Calculated properties

According to r2SCAN+rVV10, beryllium-doped ZrO2 in the polar Pca2_1 phase, Be on 9.38% of cation sites with compensating V_O on 4.69% of O sites (zero external stress, random alloy modelled by one Zr29Be3O61 SQS) (remark: a more distorted form of the stress-free polar phase is lower) has a Z*(Be), mean of 2.00 e, a Z*(Zr), mean of 5.25 e and a Z*(O), mean of -2.59 e.

According to r2SCAN+rVV10, vacancy-compensated Be-doped ZrO2 (monoclinic, P21/c) with 3.12% Be on cation sites and 1.56% vacancies on O sites (in-plane lattice fixed to the polar phase's (111) plane at 0% biaxial strain, most stable orientation of this phase, one Zr31BeO63 special quasirandom structure) (remark: the monoclinic phase is strongly distorted) has a Z*(Be), mean of 2.00 e, a Z*(Zr), mean of 5.33 e and a Z*(O), mean of -2.65 e.